## InAl5As5Sb (#8)
r²SCAN results
remark: doubtful
me*: 0.32 m_0

## C2Cl16Si6 (P-1), at 4.5 GPa
rVV10 results
me*: 0.93 m_0

## C6Al2Cl10N2Te4 (#2)
LDA results
remark: doubtful
me*: 1.33 m_0

## K3AlF6 (#87), on the lattice of Rb3AlF6
rev-vdW-DF2 results
me*: 0.56 m_0

## BAl2P2As (#156)
MVS results
me*: 0.32 m_0

## Al2SeSCl2 (#6), +2.4% uniaxial strain along [010]
LDA results
me*: 0.39 m_0

## Pb4AtI7 (Cm)
HSE12 results
me*: 0.32 m_0

## 21R-SiC, at 4 GPa
revTPSS results
me*: 0.48 m_0
experimental value: SiC (phase not stated) at ambient pressure: electron mass 0.6 m_e

## Li4OBr2 (#139), +2% biaxial strain in the (110) plane
AM05 results
me*: 0.41 m_0

## C2N2O6S2 (C2/c)
HSE06+D3(BJ) results
remark: doubtful
me*: 5.10 m_0

## double perovskite Ba2YSbO6 (#225)
PBEsol results
me*: 0.41 m_0

## C5H3I2N (#42), at 3 GPa
HSE06+D3 results
me*: 0.70 m_0

## Mg4CdHgS6 (#10)
SCAN results
me*: 0.29 m_0

## SnGeSi6 (#82), +1.2% biaxial strain in the (100) plane
TASK results
me*: 0.27 m_0

## α-CF4
PBEsol+D3(BJ) results
me*: 2.45 m_0

## ScOBr (#12), on the lattice of ScOI
rVV10 results
remark: doubtful
me*: 1.86 m_0

## GaBr2I (#12), at 6 GPa
r2SCAN+D3(BJ) results
remark: doubtful
me*: 1.03 m_0

## Ba2PbTe3 (#164), +2% biaxial strain in the (0001) plane, other dimensions held
HSE06 results
me*: 0.28 m_0

## alpha-Al4SiC4, at 3 GPa
r²SCAN results
me*: 0.33 m_0

## Cs2HfF4Br2 (C2/m)
TM results
remark: doubtful: it relaxed to a cell whose proportions differ from the given one's by over 8%
me*: 2.10 m_0

## In2AlTeSe2 (#8), -3% biaxial strain in the (001) plane
r2SCAN+D3(BJ) results
me*: 0.39 m_0

## Ruddlesden-Popper Ba2SnO4 (I4/mmm), +1% uniaxial strain along [110]
r²SCAN results
me*: 0.40 m_0

## C22H18N4O6S2 (#14), +1% uniaxial strain along [100]
LDA results
remark: doubtful
me*: 4.81 m_0

## ZnCdTe2 (P-4m2), +3% uniaxial strain along [110]
PBEsol results
me*: 0.07 m_0

## SrSiO3 (Pm-3m)
LDA results
me*: 0.33 m_0

## Au4CdHgBr8 (#38)
r²SCAN results
me*: 0.53 m_0

## LaHfBiO6 (#149)
mTASK results
remark: doubtful: the run may have ended in a false, metastable or unconverged electronic or spin state
me*: 0.87 m_0

## Pb3SnS3Se (R3m)
rSCAN results
remark: doubtful
me*: 0.14 m_0

## Mn2GeSe4 (#121), -2.4% uniaxial strain along [001]
LDA results
me*: 0.86 m_0

## orthorhombic PbO, +0.8% uniaxial strain along [001]
LDA results
me*: 0.37 m_0

## W3MoO12 (#107), +2% biaxial strain in the (110) plane
PBEsol results
remark: doubtful
me*: 0.23 m_0

## CCl3F3Ge (#12), on the lattice of CCl3F3Si
r2SCAN+D3(BJ) results
remark: doubtful
me*: 2.17 m_0